Simulation summary

PET-OMat-S (machine-learned potential) gives Zr₂Ta₆Rh (Immm, no. 71) an atomic volume of 19 Å3/atom.

TM predicts that the (11-20) surface of Ga2BP3 (P3m1) (3.6 Å film) (remark: doubtful: it includes the strain energy of another functional's geometry) has an E_surf of 0.6 J/m².

r2SCAN predicts that a neutral Ga-site vacancy (V_Ga) in FeCoGa₂ (P4/mmm, no. 123) (32-atom host supercell) has a DOS near EF (about ±0.4 eV) of 0.638 states/eV per atom, a spin polarization ratio near the Fermi energy of -44.18 % and a largest atomic spin magnetic moment of 2.798 Bohr magnetons.

r2SCAN+SOC predicts that Hf substituting for W (Hf_W) in Ta₂W₂Mo (R3̄m, no. 166) (substituted fraction x = 1/14) (remark: doubtful: it includes the strain energy of another functional's geometry) has a substitutional energy of 0.7 eV.